Relaxed structures from a DFT study of these cases:
- C on O's site with added H near the interface of amorphous HfO2 on amorphous In3GaZn2O8
- C on O's site near the interface of amorphous HfO2 on amorphous In3GaZn2O8

They can include metastable forms and reference structures, such as a clean host or a free molecule. Learned potentials proposed many of the starting structures, and made any amorphous part.

A periodic cell (CGa10HHf40In30O159Zn20, charge +1, net moment 2 μB), relaxed in r2SCAN:
261
Lattice="11 0 0 0 11 0 0 0 26.6804" pbc="T T T"
O 4.355 5.733 0.33
In 1.728 9.251 0.267
O 5.068 0.004 0.519
Ga 0.848 4.076 0.742
O 3.475 8.257 0.733
In 9.636 1.829 0.942
O 10.521 5.391 0.914
Zn 5.056 1.875 1.065
O 0.409 7.782 1.132
O 6.999 5.301 1.432
Zn 6.913 7.395 1.428
O 7.429 9.638 1.48
O 8.862 7.335 1.607
In 9.631 9.384 1.793
O 0.589 2.61 1.917
O 0.719 10.2 1.926
In 1.883 0.945 1.998
O 1.947 5.039 1.994
In 4.859 9.501 1.959
In 3.662 6.5 2.104
Zn 7.223 0.418 2.225
In 8.884 5.253 2.324
O 3.57 2.157 2.414
Zn 5.916 4.114 2.448
Ga 0.736 6.447 2.405
O 9.246 0.401 2.471
O 6.412 2.266 2.496
O 9.143 3.191 2.751
O 5.387 7.606 2.771
O 3.139 10.406 2.966
Zn 3.02 3.792 3.295
O 2.123 7.316 3.312
O 4.593 5.014 3.476
O 5.799 10.706 3.531
O 10.521 5.885 3.669
In 1.566 9.228 3.737
Zn 4.271 0.873 3.814
Zn 7.75 2.408 3.927
O 10.285 9.078 3.901
In 10.989 3.401 3.964
O 7.899 5.618 4.227
O 0.709 1.284 4.255
In 9.975 0.123 4.499
In 9.244 7.364 4.649
In 5.768 6.567 4.653
O 1.86 3.886 4.82
O 8.027 0.668 4.917
O 7.284 8.07 4.916
In 6.639 9.931 5.298
O 3.544 1.365 5.482
O 7.037 3.076 5.633
O 9.785 3.638 5.636
O 3.86 6.892 5.744
Ga 8.08 4.63 5.826
O 1.869 9.214 5.811
In 1.566 1.257 6.207
In 2.614 5.244 6.207
O 6.306 5.463 6.333
O 4.761 9.699 6.376
O 10.698 0.065 6.516
O 9.899 7.932 6.54
Ga 3.385 8.445 6.595
Zn 5.479 3.566 6.836
Ga 4.279 0.422 6.897
In 7.644 1.429 6.887
Zn 0.298 9.191 6.959
O 7.462 10.366 7.189
O 5.598 1.566 7.443
O 8.796 5.297 7.443
O 1 5.531 7.447
O 3.803 4.185 7.496
In 10.556 3.983 7.651
O 2.728 0.347 7.859
O 0.838 2.285 7.931
Ga 9.134 7.046 7.909
O 9.06 2.301 8.065
Zn 6.387 6.03 8.126
O 2.936 8.087 8.398
In 10.339 0.597 8.557
O 7.528 7.535 8.723
O 6.329 4.063 8.777
O 0.508 9.75 8.871
Zn 1.417 6.693 8.953
In 6.98 9.608 9.022
O 10.396 7.005 9.262
Zn 5.436 1.33 9.441
Zn 2.089 2.042 9.39
In 4.323 4.436 9.541
In 2.633 9.922 9.469
O 9.036 9.998 9.649
O 4.979 10.408 9.57
In 8.022 3.356 9.698
O 5.3 6.408 9.745
O 9.998 4.215 9.822
O 7.29 1.313 9.881
O 3.974 2.435 9.905
O 2.647 5.621 10.187
Ga 10.517 8.77 10.248
O 10.358 1.239 10.537
O 2.252 0.511 10.727
In 3.711 7.327 10.722
O 1.296 7.912 10.747
Ga 9.793 5.914 10.767
In 6.955 7.073 11.021
O 6.631 9.111 11.115
In 8.572 0.356 11.227
O 1.586 2.993 11.184
O 7.974 5.271 11.165
O 9.136 7.658 11.306
O 3.501 9.183 11.518
Ga 5.13 10.133 11.572
In 10.55 3.05 11.698
Zn 0.739 0.39 11.872
In 3.523 1.935 11.953
C 8.252 2.681 12.033
O 10.766 9.688 12.026
O 4.014 4.073 12.097
In 2.006 4.824 12.081
O 5.392 0.894 12.241
O 10.828 5.247 12.178
H 7.258 2.387 12.398
O 5.205 6.821 12.442
In 1.331 8.343 12.799
Zn 8.1 4.582 12.996
In 9.102 8.732 13.121
O 8.047 10.615 13.056
O 10.762 1.482 13.172
Ga 4.932 5.159 13.224
O 2.223 6.469 13.43
O 2.559 0.971 13.553
O 5.187 9.827 13.632
O 6.411 4.239 13.759
O 1.179 3.88 13.935
O 7.656 7.508 13.934
O 10.67 7.565 13.931
Zn 5.815 8.003 13.958
Hf 6.333 0.401 14.234
Zn 3.375 10.369 14.35
O 9.287 4.651 14.44
Hf 0.105 5.653 14.419
Zn 9.761 0.7 14.738
Hf 1.163 2.019 14.719
O 2.254 8.774 14.668
O 4.31 5.326 14.978
O 5.221 1.964 15.055
O 8.043 0.436 15.405
Hf 3.11 6.984 15.389
O 0.466 10.932 15.376
Zn 8.309 6.739 15.562
O 10.418 2.411 15.698
Hf 5.834 3.932 15.744
O 4.886 7.98 15.663
O 1.532 5.837 15.964
O 5.784 10.761 16.139
O 2.463 2.423 16.216
O 7.503 2.838 16.349
O 10.041 6.003 16.273
O 3.086 10.771 16.285
Hf 9.279 3.903 16.441
O 6.961 5.478 16.374
Hf 1.359 9.754 16.687
Hf 4.33 1.255 16.825
O 7.651 7.989 16.998
Hf 5.801 8.949 17.191
Hf 7.794 0.968 17.333
O 4.687 3.437 17.319
O 2.496 7.864 17.295
O 10.801 8.326 17.389
O 0.118 4.119 17.62
Hf 0.641 6.46 17.72
O 9.48 10.72 17.659
Hf 2 3.349 17.916
O 8.623 4.672 18.218
O 5.938 1.298 18.287
O 9.223 2.103 18.277
Hf 7.073 6.039 18.347
Hf 9.031 8.842 18.328
O 5.308 7.402 18.418
O 4.487 9.912 18.521
O 7.215 10.055 18.5
O 1.286 10.693 18.476
O 3.361 1.916 18.661
O 2.187 5.187 18.758
O 0.891 2.151 19.132
Hf 10.478 0.582 19.245
Hf 5.238 3.02 19.432
O 5.98 4.837 19.351
Hf 3.602 8.163 19.373
Hf 10.04 3.695 19.456
O 10.671 5.882 19.525
O 8.342 7.216 19.477
O 1.476 7.721 19.731
O 10.008 9.507 19.994
Hf 5.899 10.712 20.031
Hf 2.502 0.688 20.077
O 6.824 2.441 20.491
O 4.515 1.049 20.713
O 9.82 1.955 20.725
O 8.701 4.524 20.741
Hf 1.524 5.785 20.668
O 3.621 6.603 20.673
O 2.715 9.714 20.725
O 5.086 9.05 20.906
O 0.64 0.194 21.009
O 4.29 3.699 21.135
O 0.481 4.003 21.054
Hf 9.287 6.369 21.148
Hf 0.701 9.086 21.193
O 7.333 10.668 21.379
O 2.302 1.934 21.71
O 0.099 6.992 21.892
Hf 7.485 3.476 21.99
Hf 0.322 2.148 22.09
O 8.018 7.63 22.091
Hf 4.405 5.497 22.215
O 6.418 5.202 22.39
Hf 4.15 2.151 22.646
O 2.265 5.641 22.553
Hf 3.908 9.134 22.587
Hf 8.203 9.542 22.67
O 1.963 8.57 22.82
O 10.218 9.411 22.795
O 4.2 0.032 23.11
O 8.869 5.389 23.095
O 6.19 2.356 23.253
O 8.892 2.622 23.284
O 4.809 7.372 23.279
O 4.039 4.054 23.62
O 0.609 0.672 23.73
O 0.442 3.249 23.821
Hf 7.264 6.592 23.807
Hf 1.356 6.876 23.837
O 7.278 8.653 24.273
O 8.616 10.929 24.264
Hf 9.731 4.204 24.541
O 3.216 1.834 24.555
Hf 7.519 1.712 24.69
Hf 10.51 10.25 24.693
O 6.135 0.188 24.928
O 10.936 5.91 24.91
O 3.744 9.197 24.86
O 5.761 5.79 24.998
O 2.806 6.306 25.064
O 0.589 8.503 25.245
Hf 4.13 0.117 25.258
Hf 1.184 1.891 25.274
O 8.062 3.507 25.513
O 8.402 6.272 25.51
Hf 3.873 4.31 25.592
Hf 4.492 7.38 25.589
Hf 7.286 9.885 26.079
O 10.851 0.561 26.21
O 10.614 3.123 26.201
O 9.295 9.146 26.224
O 5.311 3.136 26.333
O 2.186 3.504 26.287
Zn 6.772 4.694 26.303
Hf 10.037 7.11 26.355
O 2.392 0.309 26.517
O 6.041 8.289 26.567
O 7.924 0.957 26.659

A periodic cell (CGa10HHf40In30O159Zn20, net moment 1 μB), relaxed in r2SCAN:
261
Lattice="11 0 0 0 11 0 0 0 26.6804" pbc="T T T"
O 4.346 5.723 0.325
In 1.719 9.247 0.271
O 5.058 0.001 0.516
Ga 0.84 4.072 0.745
O 3.466 8.247 0.723
O 10.508 5.383 0.916
In 9.627 1.826 0.954
Zn 5.049 1.872 1.066
O 0.402 7.773 1.129
O 6.991 5.296 1.433
Zn 6.905 7.394 1.435
O 7.424 9.633 1.476
O 8.855 7.328 1.601
In 9.618 9.377 1.802
O 0.57 2.608 1.919
In 4.844 9.49 1.949
O 0.702 10.192 1.923
In 1.859 0.941 2.009
O 1.935 5.031 1.999
In 3.651 6.487 2.1
Zn 7.218 0.415 2.228
In 8.873 5.248 2.334
O 3.549 2.157 2.395
Ga 0.727 6.442 2.407
O 9.233 0.393 2.478
O 6.394 2.259 2.514
Zn 5.915 4.107 2.453
O 9.12 3.182 2.766
O 5.37 7.595 2.763
O 3.121 10.397 2.951
Zn 3.008 3.78 3.309
O 2.116 7.317 3.297
O 4.582 5.001 3.47
O 5.785 10.698 3.509
O 10.512 5.883 3.671
In 1.551 9.223 3.745
Zn 4.265 0.87 3.787
O 10.272 9.07 3.903
Zn 7.727 2.399 3.967
In 10.963 3.399 3.98
O 7.889 5.592 4.236
O 0.674 1.282 4.25
In 9.944 0.114 4.521
In 5.756 6.551 4.655
In 9.235 7.351 4.669
O 1.844 3.872 4.829
O 7.272 8.06 4.85
O 8.003 0.668 4.937
In 6.621 9.913 5.273
O 3.493 1.369 5.426
O 7.046 3.053 5.685
O 9.787 3.651 5.664
O 3.845 6.868 5.729
O 1.848 9.163 5.808
Ga 8.069 4.619 5.851
In 1.531 1.309 6.207
In 2.599 5.23 6.228
O 6.292 5.46 6.34
O 4.72 9.686 6.311
O 10.69 0.071 6.521
O 9.879 7.948 6.546
Ga 3.372 8.416 6.594
Ga 4.221 0.403 6.824
Zn 5.471 3.55 6.843
In 7.598 1.368 6.972
Zn 0.293 9.191 6.969
O 7.452 10.285 7.139
O 5.53 1.534 7.394
O 8.776 5.334 7.443
O 3.793 4.17 7.503
O 0.988 5.542 7.452
In 10.528 4.007 7.695
O 2.689 0.348 7.81
O 0.82 2.306 7.945
Ga 9.109 7.084 7.932
O 9.032 2.3 8.103
Zn 6.412 6.024 8.14
O 2.943 8.07 8.399
In 10.339 0.586 8.567
O 7.507 7.566 8.74
O 6.328 4.029 8.76
O 0.534 9.75 8.862
Zn 1.397 6.687 8.974
In 6.985 9.689 9.046
O 10.38 7.022 9.268
Zn 5.34 1.266 9.4
Zn 2.047 2.071 9.428
In 2.627 9.941 9.445
In 4.332 4.434 9.549
O 7.194 0.884 9.569
O 4.826 10.339 9.592
In 7.992 3.325 9.733
O 9.094 9.972 9.666
O 10.012 4.254 9.819
O 5.309 6.385 9.754
O 3.958 2.437 9.905
O 2.658 5.621 10.189
Ga 10.531 8.775 10.263
O 10.37 1.236 10.536
O 2.257 0.518 10.734
In 3.72 7.354 10.672
O 1.3 7.894 10.729
Ga 9.789 5.931 10.789
In 6.975 7.102 11.027
In 8.493 0.432 11.147
O 6.584 9.123 11.11
O 1.57 3.003 11.213
O 7.988 5.32 11.192
O 9.154 7.691 11.333
O 3.454 9.143 11.623
Ga 5.076 10.124 11.576
In 10.512 3.065 11.703
C 8.243 2.703 11.822
Zn 0.723 0.407 11.854
In 3.53 1.947 11.959
O 10.834 9.685 12.049
O 4.022 4.084 12.103
In 2.009 4.844 12.087
O 5.397 0.892 12.209
O 10.852 5.288 12.196
H 7.331 2.393 12.349
O 5.235 6.838 12.449
In 1.397 8.363 12.788
Zn 8.17 4.401 12.966
O 8.057 10.679 13.007
In 9.148 8.797 13.123
O 10.805 1.496 13.183
Ga 4.971 5.17 13.21
O 2.252 6.489 13.447
O 2.602 1.008 13.587
O 5.191 9.856 13.653
O 6.441 4.247 13.756
O 10.71 7.606 13.949
O 1.196 3.921 13.957
O 7.685 7.658 14
Zn 5.824 8.027 13.95
Hf 6.364 0.409 14.21
Hf 0.112 5.697 14.424
Zn 3.386 10.389 14.366
O 9.27 4.751 14.469
Zn 9.783 0.733 14.715
Hf 1.181 2.057 14.71
O 2.268 8.791 14.711
O 5.247 1.969 15.043
O 4.34 5.335 14.973
O 8.077 0.417 15.391
Hf 3.134 6.985 15.39
O 0.487 10.969 15.402
Zn 8.332 6.736 15.53
O 10.417 2.449 15.681
Hf 5.862 3.94 15.721
O 4.904 7.992 15.669
O 1.553 5.857 15.979
O 2.481 2.438 16.225
O 5.832 10.783 16.154
O 7.53 2.834 16.336
O 10.067 6.034 16.315
O 3.118 10.784 16.309
Hf 9.287 3.935 16.433
O 6.996 5.474 16.373
Hf 1.38 9.767 16.674
Hf 4.361 1.274 16.819
O 7.66 7.975 17.021
Hf 5.822 8.957 17.189
Hf 7.809 0.959 17.314
O 4.726 3.436 17.312
O 2.534 7.864 17.329
O 10.832 8.345 17.397
O 0.123 4.115 17.629
Hf 0.658 6.473 17.726
O 9.495 10.714 17.655
Hf 2.002 3.348 17.921
O 8.626 4.661 18.23
O 5.958 1.304 18.295
O 9.23 2.087 18.291
Hf 7.088 6.046 18.34
Hf 9.047 8.838 18.321
O 5.323 7.406 18.419
O 4.508 9.91 18.533
O 7.236 10.056 18.507
O 1.304 10.693 18.483
O 3.378 1.929 18.666
O 2.199 5.182 18.769
O 0.901 2.144 19.138
Hf 10.487 0.574 19.245
Hf 3.604 8.159 19.348
Hf 5.253 3.029 19.425
O 5.989 4.849 19.353
Hf 10.043 3.684 19.454
O 10.679 5.877 19.532
O 8.359 7.213 19.482
O 1.472 7.716 19.738
O 10.016 9.505 19.997
Hf 5.917 10.717 20.032
Hf 2.516 0.683 20.067
O 6.83 2.449 20.501
O 4.526 1.047 20.716
O 9.832 1.945 20.734
Hf 1.528 5.781 20.668
O 3.625 6.614 20.674
O 2.729 9.706 20.721
O 8.715 4.516 20.752
O 5.114 9.062 20.923
O 0.657 0.188 21.012
O 4.295 3.7 21.131
O 0.49 3.996 21.058
Hf 9.294 6.364 21.146
Hf 0.71 9.085 21.191
O 7.354 10.681 21.383
O 2.312 1.93 21.706
O 0.1 6.988 21.902
Hf 7.489 3.48 21.999
Hf 0.336 2.144 22.086
O 8.025 7.626 22.094
Hf 4.406 5.498 22.206
O 6.418 5.204 22.389
Hf 4.155 2.15 22.64
O 2.269 5.641 22.553
Hf 3.917 9.133 22.578
Hf 8.207 9.54 22.668
O 1.968 8.567 22.818
O 10.221 9.412 22.798
O 4.195 0.032 23.111
O 8.863 5.381 23.101
O 6.19 2.357 23.26
O 8.888 2.617 23.295
O 4.813 7.367 23.281
O 4.04 4.054 23.615
O 0.613 0.667 23.735
O 0.44 3.244 23.823
Hf 7.261 6.591 23.805
Hf 1.351 6.876 23.833
O 7.275 8.652 24.272
O 8.614 10.925 24.269
Hf 9.73 4.198 24.545
O 3.217 1.838 24.557
Hf 7.516 1.71 24.695
Hf 10.508 10.247 24.696
O 6.132 0.185 24.929
O 10.932 5.907 24.912
O 3.748 9.194 24.856
O 5.76 5.785 24.998
O 2.802 6.301 25.061
O 0.587 8.502 25.244
Hf 4.124 0.115 25.256
Hf 1.181 1.886 25.279
O 8.06 3.504 25.52
O 8.395 6.271 25.511
Hf 3.869 4.3 25.586
Hf 4.486 7.374 25.584
Hf 7.282 9.88 26.078
O 10.842 0.56 26.212
O 10.608 3.116 26.203
O 9.291 9.141 26.223
O 5.309 3.13 26.331
O 2.178 3.504 26.288
Zn 6.767 4.693 26.305
Hf 10.029 7.105 26.357
O 2.382 0.304 26.511
O 6.035 8.284 26.566
O 7.917 0.955 26.665

A periodic cell (CGa10HHf40In30O159Zn20, charge +1), relaxed in r2SCAN:
261
Lattice="11 0 0 0 11 0 0 0 26.6804" pbc="T T T"
In 1.725 9.259 0.243
O 4.364 5.76 0.324
O 5.07 0.018 0.512
Ga 0.845 4.079 0.731
O 3.475 8.283 0.733
In 9.642 1.826 0.932
O 10.52 5.398 0.902
Zn 5.074 1.875 1.087
O 0.41 7.796 1.131
O 7.015 5.308 1.422
Zn 6.918 7.398 1.402
O 7.418 9.671 1.482
O 8.862 7.351 1.608
In 9.629 9.396 1.778
O 0.614 2.609 1.916
O 1.959 5.072 1.94
O 0.725 10.222 1.9
In 1.919 0.955 1.977
In 4.871 9.535 1.965
In 3.654 6.534 2.09
Zn 7.228 0.421 2.298
In 8.898 5.255 2.318
Zn 5.906 4.134 2.429
Ga 0.737 6.451 2.396
O 9.256 0.409 2.463
O 3.605 2.145 2.467
O 6.459 2.297 2.465
O 5.39 7.63 2.735
O 9.181 3.2 2.759
O 3.146 10.424 2.979
Zn 3.028 3.818 3.233
O 2.111 7.324 3.328
O 4.597 5.05 3.458
O 5.783 10.728 3.57
O 10.519 5.907 3.657
In 1.546 9.248 3.69
Zn 4.229 0.86 3.929
Zn 7.754 2.479 3.916
O 10.29 9.102 3.891
In 0.012 3.366 3.987
O 7.915 5.631 4.222
O 0.75 1.269 4.298
In 9.977 0.148 4.486
In 5.775 6.631 4.608
In 9.237 7.388 4.599
O 1.858 3.999 4.723
O 7.298 8.136 4.831
O 8.023 0.721 4.875
In 6.639 9.96 5.339
O 7.004 3.14 5.622
O 3.623 1.315 5.656
O 9.764 3.618 5.651
O 3.857 7.026 5.669
Ga 8.066 4.675 5.838
O 1.854 9.431 5.77
In 2.604 5.364 6.085
In 1.626 0.968 6.25
O 6.346 5.607 6.307
O 10.627 0.022 6.514
O 9.903 7.829 6.52
O 4.821 9.741 6.507
Ga 3.359 8.567 6.551
In 7.666 1.473 6.824
Zn 5.45 3.624 6.816
Zn 0.252 9.142 6.93
Ga 4.39 0.46 7.158
O 7.546 10.402 7.192
O 3.774 4.314 7.394
O 0.996 5.534 7.361
O 8.806 5.189 7.531
O 5.701 1.669 7.591
In 10.685 3.915 7.593
O 0.867 2.182 7.887
Ga 9.158 6.974 7.923
O 2.779 0.23 7.994
Zn 6.131 6.232 8.069
O 8.964 2.271 8.177
O 2.762 8.096 8.24
In 10.292 0.593 8.554
O 6.2 4.241 8.64
O 7.547 7.507 8.697
O 0.4 9.721 8.828
Zn 1.454 6.685 8.874
In 7.09 9.585 9.047
O 10.45 7.02 9.255
Zn 2.083 1.918 9.417
In 8.075 3.899 9.351
In 4.205 4.503 9.464
Zn 5.712 1.645 9.649
In 2.471 9.75 9.558
O 5.422 10.736 9.624
O 10.136 4.272 9.766
O 5.182 6.476 9.778
O 9 10.14 9.76
O 3.972 2.493 9.866
O 2.547 5.657 10.216
Ga 10.475 8.808 10.267
O 10.644 1.184 10.481
O 7.144 2.566 10.659
O 2.38 0.446 10.756
Ga 9.873 5.955 10.789
O 1.287 8.122 10.788
In 6.931 6.99 11.002
O 8.071 5.277 11.106
In 3.673 7.174 11.144
O 6.664 8.998 11.123
O 1.562 2.93 11.245
O 9.192 7.681 11.286
O 3.679 9.182 11.293
Ga 5.247 10.154 11.488
In 8.968 0.315 11.559
In 10.443 2.994 11.563
C 8.026 2.267 11.729
In 3.564 1.929 11.926
Zn 0.906 0.43 11.968
O 3.992 4.06 12.119
In 1.975 4.754 12.118
O 10.665 9.782 12.086
O 10.852 5.27 12.204
O 5.39 0.877 12.285
O 5.315 6.724 12.499
H 7.43 2.136 12.658
Zn 8.12 4.12 12.858
In 1.219 8.357 12.851
O 10.665 1.454 13.165
O 2.526 6.607 13.152
In 9.029 8.619 13.16
O 7.969 10.413 13.186
Ga 4.981 5.065 13.253
O 2.492 0.938 13.505
O 5.14 9.784 13.619
O 6.442 4.146 13.795
O 10.646 7.497 13.928
O 1.169 3.9 13.98
O 7.621 7.387 13.957
Zn 5.832 8.002 13.965
Hf 6.318 0.344 14.217
Zn 3.356 10.357 14.318
O 9.191 4.528 14.426
Hf 10.94 5.553 14.404
Hf 1.119 2.014 14.696
O 2.218 8.758 14.652
Zn 9.767 0.627 14.822
O 4.276 5.275 14.974
O 5.18 1.917 15.086
Hf 3.116 6.971 15.331
O 8.016 0.53 15.409
O 0.468 10.885 15.37
Zn 8.214 6.638 15.582
O 10.419 2.375 15.716
O 4.872 7.948 15.665
Hf 5.787 3.886 15.761
O 1.46 5.902 15.826
O 5.797 10.717 16.147
O 2.424 2.355 16.199
O 9.963 5.932 16.26
O 3.086 10.711 16.262
O 7.443 2.835 16.425
O 6.86 5.456 16.424
Hf 9.24 3.837 16.46
Hf 1.359 9.707 16.692
Hf 4.31 1.192 16.83
O 7.637 7.963 16.999
Hf 5.793 8.916 17.192
Hf 7.763 0.944 17.343
O 4.607 3.411 17.337
O 2.481 7.824 17.259
O 10.784 8.282 17.373
O 0.131 4.113 17.591
O 9.461 10.698 17.649
Hf 0.63 6.412 17.662
Hf 2.018 3.314 17.895
O 9.227 2.095 18.246
O 8.613 4.657 18.225
O 5.909 1.265 18.296
Hf 9.022 8.812 18.32
Hf 7.045 6.01 18.373
O 5.299 7.381 18.434
O 4.47 9.894 18.513
O 7.203 10.026 18.51
O 1.277 10.665 18.471
O 3.34 1.866 18.659
O 2.177 5.179 18.712
O 0.884 2.139 19.114
Hf 10.473 0.568 19.225
Hf 5.212 2.986 19.435
Hf 10.049 3.687 19.441
O 5.961 4.803 19.373
Hf 3.598 8.148 19.379
O 10.674 5.874 19.504
O 8.333 7.2 19.479
O 1.486 7.718 19.73
O 10.003 9.488 19.983
Hf 5.885 10.694 20.028
Hf 2.487 0.671 20.087
O 6.817 2.419 20.477
Hf 1.526 5.777 20.64
O 4.505 1.04 20.714
O 9.814 1.946 20.701
O 8.713 4.51 20.741
O 3.619 6.572 20.657
O 2.707 9.708 20.733
O 5.069 9.03 20.901
O 0.622 0.185 21
O 0.485 3.991 21.038
O 4.275 3.683 21.138
Hf 9.29 6.36 21.138
Hf 0.693 9.073 21.184
O 7.316 10.658 21.379
O 2.289 1.92 21.713
O 0.102 6.983 21.875
Hf 7.474 3.466 21.968
Hf 0.306 2.142 22.079
O 8.016 7.621 22.082
Hf 4.402 5.488 22.213
O 6.417 5.197 22.381
O 2.26 5.631 22.538
Hf 4.143 2.145 22.645
Hf 3.897 9.133 22.589
Hf 8.2 9.532 22.659
O 1.955 8.564 22.82
O 10.217 9.399 22.787
O 4.202 0.028 23.108
O 8.876 5.396 23.09
O 6.187 2.352 23.242
O 8.897 2.62 23.258
O 4.795 7.37 23.274
O 4.04 4.051 23.625
O 0.606 0.669 23.718
O 0.437 3.247 23.811
Hf 7.269 6.591 23.8
Hf 1.357 6.863 23.823
O 8.62 10.926 24.243
O 7.277 8.654 24.265
O 3.211 1.827 24.547
Hf 9.73 4.207 24.527
Hf 7.531 1.709 24.667
Hf 10.508 10.247 24.678
O 6.138 0.194 24.92
O 10.938 5.906 24.906
O 3.734 9.203 24.86
O 5.765 5.797 24.991
O 2.808 6.308 25.058
O 0.581 8.498 25.237
Hf 4.133 0.122 25.255
Hf 1.183 1.891 25.26
O 8.053 3.514 25.481
O 8.405 6.283 25.506
Hf 3.868 4.327 25.594
Hf 4.497 7.389 25.583
Hf 7.288 9.903 26.077
O 10.857 0.559 26.195
O 10.61 3.125 26.198
O 9.293 9.154 26.221
O 2.184 3.502 26.277
Zn 6.77 4.69 26.297
Hf 10.041 7.114 26.348
O 5.293 3.16 26.366
O 2.399 0.321 26.515
O 7.944 0.965 26.626
O 6.045 8.303 26.556
